With r2SCAN ΔSCF on r2SCAN+rVV10 geometries, we obtain for a C atom (in C12H34HfN4; bonded to 3 H and N; C-N 1.48 Å; one of 3 alike) of reacted Hf(NEtMe)4 (turned into C12H34HfN4 (with H2 from the slab, on O)) on α-cristobalite SiO2(101) with 4.9 single silanols per nm² (coverage 0.61 per nm²) (remark: its lab check passed, but had no case like this; other products may be lower) a core-level C 1s binding energy (from the vacuum level of the adsorbate-free surface, calibrated to one measured line) of 291.43 eV.